DFT results

monoclinic MoTe₆Ti₂ (C2/m) by vdW-DF-C09 → cell volume per atom 26 Å³ per atom
CsCuC2 (P42/mmc), +1.5% uniaxial strain along [110], other dimensions held by DFT (r2SCAN) → static dielectric constant κ 7
orthorhombic AlNbO₄ (Cmmm) by SCAN+rVV10 → effective mass of electrons 0.91 m0
cubic Cs₃HO₄Se (P-43m) by AM05 → harmonic average of the effective mass of holes over crystal directions 0.620 m0, VRH shear modulus G 9.33 GPa, Young's modulus (Voigt–Reuss–Hill average) 23.63 GPa, elastic stiffness c11 28.76 GPa, elastic stiffness c12 10.94 GPa